ZrSeS (P-3m1) was studied in r2SCAN+rVV10, where its volume equals 24.2 Å³ per atom.